Simulation summary

La2HFCl4 in C2/m / HSE06+D3 / theoretical Eg: 5.63 eV
Al1 Ga2 N2 P1 in Imm2, orthorhombic, (1 0 0) slab, 5.1 Å film / DFT (PBEsol) / theoretical Eg: 1.20 eV
WCo2Ni in I4/mmm, (100) surface, 7.2 Å film / HSE06 hybrid DFT / theoretical Eg: 0.00 eV
Cd7 S2 Se4 Te2 Zn1 in Imm2, orthorhombic / r2SCAN meta-GGA / theoretical Eg: 0.49 eV
Ga5 Mg1 Pt4 in Cm, monoclinic / HSE06 hybrid DFT / theoretical Eg: 0.00 eV
Au4 Ca1 Sc1 in P4/mmm, tetragonal, (1 1 0) slab, 10.1 Å film / HISS / theoretical Eg: 0.00 eV
SnS in P4/nmm, (001) surface, 11.5 Å film / HISS+SOC / theoretical Eg: 1.56 eV; vs measured: bulk SnS (α, herzenbergite): band gap = 1.1 eV (bulk)
Ba2AuCu, (11-20) film, about 9 Å thick, with Hg for the outermost Au / DFT (PBEsol) / theoretical Eg: 0.00 eV
Hf1 P2 Sc1 in R3̄m, rhombohedral, (101̄0) slab, 10.6 Å film / HSE06 hybrid DFT / theoretical Eg: 0.00 eV
ThRh2B2C in I4/mmm, (100) surface, 5.8 Å film / MS-B86bl / theoretical Eg: 0.00 eV
Mo5 W4 Zr1 in P4/mmm, tetragonal, (1 1 0) slab, 8.9 Å film / HSE06 hybrid DFT / theoretical Eg: 0.00 eV
Au4 Pt1 Y5 in P4/mmm, tetragonal, (1 0 1) slab, 13.9 Å film / HSE06 hybrid DFT / theoretical Eg: 0.00 eV
Y2SnTe4 in C2/m, (001) surface, 20.3 Å film / r2SCAN+D3(BJ)-ATM / theoretical Eg: 0.68 eV
Br1 Cs2 N3 in P4/mbm, tetragonal, (1 0 0) slab, 9.4 Å film / HSEsol / theoretical Eg: 4.81 eV
In4Se3S in Pm, sheet, 1 layer / DFT-LDA / theoretical Eg: 1.41 eV
Cu5 Pt1 Sc6 in Cmmm, orthorhombic, (0 1 0) slab, 6.8 Å film / DFT (PBEsol) / theoretical Eg: 0.00 eV